{"compound": "indium gallium titanium antimonide InGa3TiSb5", "space_group": "R3m", "system": "with the lattice vectors of InGa3AlSb5", "method": "WC", "density of states within about 0.2 eV of the Fermi energy [states/eV per atom]": 0.404, "degree of spin polarisation around E_F [%]": 94.08, "maximum local spin moment [μ_B]": 1.013}
{"compound": "scandium indium sulfide ScInS2", "space_group": "P63/mmc", "method": "PBEsol+D3(BJ)-ATM", "bulk elastic modulus [GPa]": 58}
{"compound": "rock-salt SnSe", "space_group": "Fm-3m", "system": "-1.5% uniaxial strain along [111]", "method": "PBEsol", "lowest ω_opt(Γ) (< 0 if imaginary) [cm⁻¹]": 36.44}
{"compound": "lanthanum gallium silicide La2GaSi2", "space_group": "Immm", "method": "PBEsol+D3(BJ)", "remark": "doubtful: it includes the strain energy of another functional's geometry", "ΔE_f [eV/atom]": -0.69}